DFT results

Task: estimate the ωB97M-V//r2SCAN+rVV10 result for AlMe2F adsorbed on hydroxylated α-Al2O3(0001), with 15.3 bridging OH per nm² (coverage 0.73 per nm², intact) (remark: not checked against measurements; counts from the monomer, though the vapour can be largely dimers).
Answer: ΔE$_{ads}$ (negative means binding) -2.02 eV